1. K2Ba2SbBi (P4mm): DFT-HSE06 formation energy per atom -0.78 eV per atom
2. Ag8Ga (No. 139): r2SCAN+SOC formation energy per atom 0.01 eV per atom